{"formula": "Ta3NbO10", "sg": "Cm, #8", "case": "at 8 GPa", "xc": "GW (G0W0@PBEsol)", "remark": "doubtful: the cell's symmetry or starting geometry may have kept it from a lower structure", "computed minimum direct band gap [eV]": 4.073}